First-principles data

PBEsol run on γ-TiCu (P4/nmm) finished: resistivity times mean free path, ρλ (in the basal plane) = 9.461 10⁻¹⁶ Ω m², resistivity times mean free path, ρλ (along c) = 13.84 10⁻¹⁶ Ω m²
PBEsol run on Pt₂GeSi (P4mm) finished: lowest optical phonon at the zone centre (negative if imaginary) = 82.87 cm⁻¹, resistivity from phonons at 300 K (in the basal plane) = 12.36 μΩ cm, resistivity from phonons at 300 K (along c) = 12.41 μΩ cm, electron-phonon coupling constant λ = 0.205, electrons' mean free path at 300 K = 18.53 nm